monoclinic La₄N₂Se₃ in #15 by PBEsol → lowest optical phonon at the zone centre (negative if imaginary) 68.81 cm⁻¹
hexagonal Sn₂CGe in #186, -3.6% (101̄0) biaxial strain by r2SCAN+SOC → density of states within about 0.2 eV of the Fermi level 0.145 states/eV per atom, energy relative to the unstrained cell 30.24 meV/atom, mean in-plane stress, positive in tension -6.379 GPa